First-principles data

crystal  space group  case  method  remark  result
Hf2TiNi4Ge4  Immm  -  r2SCAN meta-GGA  -  density of states within about 0.4 eV of the Fermi energy 0.405 states/eV per atom
FeCoMn  Pnma  +2% uniaxial strain along [010]  DFT (PBEsol)  -  density of states within about 0.4 eV of the Fermi energy 1.279 states/eV per atom; energy relative to the unstrained structure 6.792 meV per atom; σ (uniaxial, tension positive) 10.62 GPa
IrGa2O6  Pnnm  [100] axis strained uniaxially by +2%  r2SCAN meta-GGA  -  density of states within about 0.4 eV of the Fermi energy 0.458 states/eV per atom; energy relative to the unstrained structure 1.240 meV per atom; σ (uniaxial, tension positive) 1.959 GPa
LiGaSe2  P4/nmm  Pccm order with 0% unlike pairs  DFT-LDA  -  density of states within about 0.4 eV of the Fermi energy 0.602 states/eV per atom
Sn2GeTeSe3  P1  ordered P1 structure with 42% unlike-atom pairs  rVV10  -  density of states within about 0.4 eV of the Fermi energy 0.366 states/eV per atom
TiSn3S4Se4  Pm  [010] axis strained uniaxially by -1.5%  rev-vdW-DF2  -  density of states within about 0.4 eV of the Fermi energy 0.231 states/eV per atom; energy relative to the unstrained structure 1.614 meV per atom; σ (uniaxial, tension positive) -1.398 GPa
CoIn3  P42/mnm  [110] axis strained uniaxially by +0.75%  r2SCAN meta-GGA  doubtful: the average over energy may be far from the value at the Fermi level itself, and can even change the other way  density of states within about 0.4 eV of the Fermi energy 0.414 states/eV per atom
NbSb6O12  R-3  -  HSE06 hybrid DFT  -  density of states within about 0.4 eV of the Fermi energy 0.278 states/eV per atom